DFT results

DFT-r2SCAN run on Al₃InAsSb₃ [#8], +3% biaxial strain parallel to (001), zero out-of-plane strain (remark: without LO-TO splitting) finished: maximum zone-center phonon frequency (no LO-TO splitting) = 313 1/cm